Calculated properties

monoclinic KAsSe$_2$ in Cc, S substituting for Se (SSe) (site 2 of 4), 1 of 16 replaced; mBEEF (remark: doubtful: it includes the strain energy of another functional's geometry); substitution energy -0.1 eV
tetragonal ZrP$_2$S$_6$ in P4$_2$/m, Pb substituting for P (PbP), 1 of 8 replaced; SevenNet-0 (machine-learned potential); substitution energy 1.4 eV
scheelite-type LuVO4 in I41/a, Ge substituting for V, 1 in 4; BEEF-vdW (remark: doubtful: it includes the strain energy of another functional's geometry); substitution energy 4.6 eV
Ca2LaCu4Si4 in C2/m, Ag substituting for Cu (3-fold site), 1 in 12; MS-PBEl (remark: doubtful: it includes the strain energy of another functional's geometry); substitution energy 0.1 eV